First-principles data

Crystal	Symmetry	System	Method	Remark	Result
PdRh	-	(11-20)-cut slab, thickness ≈ 10 Å, Au substituted for the outermost Pd	r2SCAN	-	work function Φ 5.0 eV
CdI2-type SiS2	P-3m1	Se substituting for S, 2.08% Se	GW (G₀W₀@r2SCAN)	doubtful: the k-mesh, or the interpolation on it, may be too coarse	calculated largest Eg near the Fermi energy 2.616 eV; calculated gap between the highest occupied and lowest unoccupied levels 2.616 eV
atokite (SnPd3)	-	-	r2SCAN	-	E_form -0.5 eV per atom
BaPdSn3	I4mm	(100) surface, 7.3 Å film	BEEF-vdW	doubtful: it includes the strain energy of another functional's geometry	surface energy σ 0.6 J/m2
Sn6SiO8	I-4m2	Na dopant on a Sn site (NaSn), 1 of 12 replaced	PBE0	-	calculated gap between the highest occupied and lowest unoccupied levels 0.000 eV
PrCd2	-	(10-10) film, about 9 Å thick, with Li for the outermost Cd	PBEsol	-	density of states within about 0.2 eV of the Fermi energy 2.657 states/eV per atom; spin polarization near the Fermi level 74.38 %; maximum atom-resolved spin moment 2.460 μ_B
B2PSb	R3m	neutral F in an interstitial position (F_{i}), 32-atom supercell, elemental reference states	r2SCAN+D3(BJ)	-	formation energy -0.1 eV
Ba2SiSe4	Ama2	-	HSE06	-	calculated largest Eg near the Fermi energy 3.521 eV; calculated gap between the highest occupied and lowest unoccupied levels 3.521 eV
Pt2MgSi2	C2/m	(010) slab, slab thickness = 6.8 Å	r2SCAN+SOC	-	density of states within about 0.2 eV of the Fermi energy 0.452 states/eV per atom
Al6Zn2Rh	P31m	neutral antisite Zn on the Al sublattice (ZnAl) (13-fold site), 27-atom supercell, elemental reference states	r2SCAN	-	formation energy 0.2 eV
Zn2AuMn	I-4m2	(100) slab, slab thickness = 6.0 Å	vdW-DF2	-	density of states within about 0.2 eV of the Fermi energy 0.612 states/eV per atom; maximum atom-resolved spin moment 4.056 μ_B
KBaCoH6	F-43m	neutral K vacancy, 36-atom cell	r2SCANh	-	total spin moment per cell 1 μ_B
AuPdBa4	C2/c	(001) slab, slab thickness = 6.4 Å	r2SCAN	-	work function Φ 2.3 eV
In4Cu2Sr3	C2/m	(110) slab, slab thickness = 17.2 Å	HSE06	doubtful: the cells may differ in a second way, such as a distortion that only some of them made, so their differences needn't come from the stated change	density of states within about 0.2 eV of the Fermi energy 0.521 states/eV per atom
In4Au4Te7Se	Cm	-	PBEsol	-	cell volume per atom 33 Å³ per atom
Ti4SbN2S	P-6m2	(11-20) slab, slab thickness = 4.8 Å	HSE06	-	work function Φ 3.8 eV
Mo2RuTe4	P1	neutral Ru vacancy (site 2 of 2), 28-atom cell	HSE06	-	calculated gap between the highest occupied and lowest unoccupied levels 0.067 eV
SnAl3Nb12	Pmmm	neutral antisite Al on the Nb sublattice (AlNb) (site 2 of 5), 32-atom supercell, elemental reference states	PBEsol	-	formation energy -0.2 eV
Sn3Ge4	C2/m	(100) slab, H-terminated 14.1 Å slab	HISS	-	calculated E_gap 0.8 eV
BiSc3Te2	Immm	(001) slab, slab thickness = 12.4 Å	PBEsol	-	work function Φ 3.4 eV
ReMo2NbS8	Pmm2	-	GFN1-xTB (tight binding)	doubtful: it relaxed to a cell whose proportions differ from the given one's by over 8%	density of states within about 0.4 eV of the Fermi energy 0.531 states/eV per atom
Y4P3Se	I4/mmm	-	OFR2	-	density of states within about 0.4 eV of the Fermi energy 0.230 states/eV per atom
Zr8C5N3	R-3m	-	r2SCAN	-	a-axis lattice constant 6.599 Å; unit-cell edge length c 16.17 Å
ordered Ge0.5Si0.5O2	P-42_1m	(001) slab, slab thickness = 5.6 Å	PBEsol	-	ionization energy 8.0 eV